First-principles data

We ran GGA-PBEsol on cubic Nb6PtAu (Pm-3) and found that its elastic Debye temperature is 354.9 K.
When Cl substituting for O (site 1 of 3) in ZnSe2O5 (Pbcn) (1 in 20) is calculated with PBE+D3(BJ), the calculated widest gap near the Fermi level is 2.034 eV and the calculated gap between filled and empty levels is 0.000 eV.
When the (100) face of tetragonal KLaTi2O6 (I-42m) (5.5 Å slab) is calculated with r2SCAN+rVV10, the electron affinity is 1.79 eV.
We ran GGA-PBE on Hg at the Al position (site 2 of 2) in tetragonal TiNbRu4Al2 (P4/mmm) (1 in every 8 substituted) (remark: doubtful) and found that its density of states within about 0.4 eV of the Fermi level is 0.508 states/eV per atom.
We ran GGA-PBE on the (11-20) face of trigonal EuAl2Si2 (P-3m1) (4.2 Å slab) and found that its surface energy is 0.92 J/m².
When the (100) face of umangite (Cu3Se2) (6.2 Å slab) is calculated with MACE-MPA-0 (machine-learned potential), the surface energy is 0.85 J/m².
When the (11-20) face of rhombohedral PbCdSSe (R3m) (4.0 Å slab) is calculated with HSE06@PBE, the calculated smallest direct gap is 2.945 eV.
We ran revPBE+D3(BJ) on BaAlSi (P-6m2) and found that its density of states within about 0.4 eV of the Fermi level is 0.523 states/eV per atom.
We ran WC on a neutral N vacancy in zinc blende indium(III) nitride (32-atom host supercell, In-rich regime) (remark: doubtful: it includes the strain energy of another functional's geometry) and found that its formation energy is 1.41 eV.
When the (0001) surface of Li2MnO2 (P-3m1) (20.9 Å film) is calculated with GGA-PBEsol, the largest spin moment on one atom is 4.419 μB.
When N at the C position (next to 2 Hf and 4 Ta) in tetragonal HfTaC2 (P4/mmm) (6.25% N substitution) is calculated with r²SCAN, the density of states within about 0.4 eV of the Fermi level is 0.230 states/eV per atom.
We ran PET-OMat-S (machine-learned potential) on the (001) face of rock salt scandium monoselenide (Fm-3m) (5.4 Å slab) and found that its surface energy is 0.23 J/m².
We ran r²SCAN on N substituting for S in V5S4 (I4/m) (1 in 12) and found that its density of states within about 0.4 eV of the Fermi level is 0.599 states/eV per atom.
We ran r²SCAN on rhombohedral ordered Si0.875Ge0.125 (R3) and found that its energy of mixing from Ge and Si in the R-3 structure is 5.370 meV/atom.
When hexagonal TiSeTe (P-6m2) is calculated with optB88-vdW, the density of states within about 0.4 eV of the Fermi level is 0.662 states/eV per atom.
We ran GGA-PBEsol on a free-standing 2D crystal of ordered InSe0.5S0.5 and found that its lattice constant a is 3.920 Å and its height between the outermost atoms is 5.248 Å.
When orthorhombic RbYCdN2 (P222) is calculated with optB88-vdW, the formation energy is -0.56 eV per atom.
When 2H-CuGaO2 (P63/mmc) is calculated with PBE+D3(BJ) (remark: doubtful: it includes the strain energy of another functional's geometry), the formation energy is -1.29 eV per atom.
When the (010) face of orthorhombic LiCaN (Pnma) (3.6 Å slab) is calculated with r²SCAN, the calculated band gap is 0.40 eV.
When TiO2 (C2/m) is measured, the band gap is 3.0 eV (TiO2 (B), n-type). When titania-B is calculated with BLYP, the calculated widest gap near the Fermi level is 2.735 eV and the calculated gap between filled and empty levels is 2.735 eV.
We ran r²SCAN on a neutral Sn-on-Cd antisite defect in orthorhombic CdB4Sn (Pmmm) (24 atoms per supercell) and found that its mean outward shift of the defect site's first shell of neighbours is 0.023 Å and its largest shift of a host atom is 0.034 Å.
We ran TPSS on the (100) face of orthorhombic Ga2AlSb3 (Imm2) (8.7 Å slab) and found that its electron affinity is 3.92 eV.
When Sb substituting for Ti in a sheet of TiSe2 (under +3% of biaxial strain in its plane, 8.33% Sb) is calculated with GGA-PBEsol, the height between the outermost atoms is 3.078 Å, the mean distance from the doped site to its 6 nearest neighbours is 2.731 Å and the change in area per atom is 0.000 %.
When Ta substituting for Ir in IrO2 (P42/mnm) (1 in 8) is calculated with SCAN, the density of states within about 0.4 eV of the Fermi level is 0.394 states/eV per atom.